Computed values

- monoclinic titanium platinum silicide Ti<sub>3</sub>PtSi<sub>4</sub> in Pm, #6, +2% (001) biaxial strain: PET-OMAD-S (machine-learned potential) E(ε) − E(0) 2.319 meV atom⁻¹, average in-plane normal stress (+ tensile, − compressive) 1.391 GPa
- rhombohedral sodium bismuth oxide NaBiO<sub>2</sub> in R-3m, #166, +3% (10-10) biaxial strain: PBE E(ε) − E(0) 9.816 meV atom⁻¹, average in-plane normal stress (+ tensile, − compressive) 3.390 GPa
- Mo<sub>2</sub>SeS<sub>3</sub>, two-dimensional crystal, uniaxial Δa/a<sub>0</sub> = +2.4% at fixed transverse dimensions, with a the shortest lattice vector: PBEsol E(ε) − E(0) 6.327 meV atom⁻¹, uniaxial membrane stress (negative in compression) 2.962 N/m
- ZrSi5N8 in I-4, +1.6% uniaxial strain along [100], other dimensions held: PBE E(ε) − E(0) 2.322 meV atom⁻¹, σ<sub>uniaxial</sub> (tensile > 0) 4.365 GPa